Computed values

Sc$_{2}$GeSe (P4/mmm) | TPSS | calculated bandgap energy 0.00 eV
InGaSTe, Hg replacing Ga in a sheet, on 1 of 9 sublattice sites | r2SCAN+rVV10 | calculated largest E$_{g}$ near the Fermi energy 0.621 eV | calculated HOMO-LUMO gap 0.000 eV
ScZrSnC (P-6m2), neutral Sc-on-Zr antisite, 32 atoms per supercell | r²SCAN | density of electronic states g(E) within roughly 0.4 eV on either side of the Fermi level 0.351 states/eV per atom
chalcopyrite ZnSiP2 (I-42d) | HSE12s | calculated bandgap energy 1.99 eV [observed: band gap = 2.08 eV (300 K, pseudodirect, reflectance spectra)]
Li2MnSiO4 (Pmn21), Fe substituting for Mn, 1 in 4 | vdW-DF-cx | cell spin magnetic moment 19 Bohr magnetons | maximum local spin moment 4.438 Bohr magnetons
Al$_{2}$B$_{3}$N$_{5}$ (Imm2) | HISS | calculated largest E$_{g}$ near the Fermi energy 5.249 eV | calculated HOMO-LUMO gap 5.249 eV
Cs2SeS2 (Cmc21), neutral Se vacancy, 40-atom cell | LDA | calculated largest E$_{g}$ near the Fermi energy 0.741 eV | calculated HOMO-LUMO gap 0.741 eV
Ta$_{2}$W$_{2}$MoS$_{10}$ (Cm), isolated sheet, 1-layer-thick film | r2SCAN+SOC (remark: doubtful: it includes the strain energy of another functional's geometry) | E$_{f}$ -1.04 eV atom⁻¹
InGa$_{4}$P$_{4}$Sb (Imm2) | PBEsol | modulus of rigidity (Hill average) 40.41 GPa | polycrystalline Young's modulus (Hill) 101.8 GPa | polycrystalline Poisson's ratio ν (Hill average) 0.260 | Vickers hardness H$_{V}$ from an empirical formula 6.102 GPa | polycrystalline longitudinal sound velocity 5.141 km/s | transverse sound velocity v$_{t}$ of the polycrystalline aggregate 2.927 km/s
germanium(II) oxide (Pca2$_{1}$), isolated sheet, 1-layer-thick film | LAK | IP 6.13 eV
Ca3AlO (Pm-3m) | PET-OMat-S (machine-learned potential) | bulk modulus K 50 GPa
Cs$_{2}$SrMnBr$_{6}$ (P-3m1), neutral interstitial Li, 30 atoms per supercell | HSE06 | calculated largest E$_{g}$ near the Fermi energy 2.426 eV | calculated HOMO-LUMO gap 1.171 eV | cell spin magnetic moment 14 Bohr magnetons | maximum local spin moment 4.662 Bohr magnetons
Rb2RuCl4Br2 (I4/mmm) | MACE-MPA-0 (machine-learned potential) | mean atomic volume 31.3 Å3/atom
VSnPt$_{2}$Se$_{8}$ (C2/m), isolated sheet, thickness of 2 layers | rVV10 | IP 5.32 eV
Sc$_{2}$Ti$_{2}$CBi$_{2}$ (I4/mmm) | mBEEF (remark: doubtful: it includes the strain energy of another functional's geometry) | E$_{f}$ -0.69 eV atom⁻¹
Mg$_{3}$AuZn$_{2}$ (P4/mmm) | r²SCAN | mean atomic volume 17.3 Å3/atom
Y2ZrZn3 (P-3m1), neutral Y vacancy, 36-atom cell, from the pure elements | r2SCAN+SOC | E$_{form}$ 2.16 eV
silver(II) sulfate (I-4), N replacing O, on 1 of 16 sublattice sites | r²SCAN | substitutional energy 3.71 eV
delafossite ScCuO$_{2}$(11-20) (R-3m), 4.8 Å thin film | r2SCAN+D3(BJ)-ATM | IP 4.07 eV
WRuB$_{4}$(11-20) (P-6m2), 5.8 Å thin film | PBEsol+DMFT | maximum PM-phase persistent d-shell moment 0.080 Bohr magnetons | max. d-shell μ$_{inst}$ 1.538 Bohr magnetons | effective mass enhancement 1.050
Al4NPAs2 (I-42m) | HSE06 | C$_{44}$ 74.53 GPa | maximum zone-centre phonon frequency ω$_{max}$ of the modelled cell 576.4 cm^-1 | polycrystalline Poisson's ratio ν (Hill average) 0.266 | Vickers hardness H$_{V}$ from an empirical formula 8.634 GPa | polycrystalline longitudinal sound velocity 7.228 km/s | transverse sound velocity v$_{t}$ of the polycrystalline aggregate 4.081 km/s
CoCu$_{2}$Al, (11-20) slab, approx. thickness 8 Å, Sn instead of the outermost Al | HSE06 | calculated bandgap energy 0.00 eV
MgCr5Se8 (I-4m2), Cl substituting for Se (next to 4 Cr), 1 in 16 | r²SCAN | substitutional energy -0.52 eV
Ga6TeSe2S3 (P3m1), Si substituting for Ga (site 5 of 6), 16.7% Si | r2SCAN+D3(BJ) | a 3.675 angstrom | unit-cell edge length c 23.98 angstrom | average distance from the impurity site to the 4 nearest atoms 2.547 angstrom | relative variation of the volume per atom -1.994 %